| Compound | Symmetry | Case | Theory | Remark | WF [eV] |
|---|---|---|---|---|---|
| Cu | Fm-3m | (5 5 -1)-oriented surface, unreconstructed, vicinal to (110) | r2SCAN+rVV10 on rescaled PBEsol geometries | not checked against measurements | 4.49 |